{"formula": "cubic Al", "sg": "Fm-3m, no. 225", "case": "cleavage through a sheet of Zn on Al sites in the (111) plane, Zn areal density 3.63 nm⁻², i.e. 1 per 4 in-plane primitive cells, uncharged cell, interlayer spacing 2.30 Å at the cut", "xc": "PBEsol on rescaled r2SCAN geometries", "remark": "not checked against measurements", "relaxed cleavage energy (sum over both faces) [J m⁻²]": 1.917}
{"formula": "cubic Cu", "sg": "Fm-3m, no. 225", "case": "cleavage through a sheet of Sb on Cu sites in the (111) plane, Sb areal density 4.52 nm⁻², i.e. 1 per 4 in-plane primitive cells, uncharged cell, interlayer spacing 2.06 Å at the cut", "xc": "r2SCAN+rVV10 on r2SCAN geometries", "remark": "not checked against measurements", "relaxed cleavage energy (sum over both faces) [J m⁻²]": 2.22}
{"formula": "Ru", "sg": "P63/mmc", "case": "cleavage through a sheet of Sc on Ru sites in the (0001) plane, 3.95 Sc per nm² or 1 per 4 primitive cells of the plane, neutral cell, cut between atomic planes 2.13 Å apart", "xc": "r2SCAN+rVV10 on r2SCAN geometries", "remark": "not checked against measurements", "relaxed cleavage energy (sum over both faces) [J m⁻²]": 5.73}
{"formula": "hexagonal Co", "sg": "P6_3/mmc, no. 194", "case": "cleavage through a sheet of interstitial H in the (0001) plane, H areal density 9.56 nm⁻², i.e. 1 per 2 in-plane primitive cells, uncharged cell, interlayer spacing 1.98 Å at the cut", "xc": "r2SCAN+rVV10 on rescaled PBEsol geometries", "remark": "not checked against measurements", "relaxed cleavage energy (sum over both faces) [J m⁻²]": 4.11}
{"formula": "cubic AlFe", "sg": "Pm-3m, no. 221", "case": "cleavage on the (100) plane, complementary Fe- and Al-terminated surfaces, initial interplanar distance 1.42 Å at the cleavage plane", "xc": "PBEsol on rescaled r2SCAN geometries", "remark": "not checked against measurements", "relaxed W_sep (1×1 cell, total for the two surfaces) [J m⁻²]": 6.12, "ideal work of separation W_sep to create two unrelaxed surfaces [J m⁻²]": 6.38, "critical stress σc for rigid cleavage, estimated at the r²SCAN peak-stress opening [GPa]": 36.5}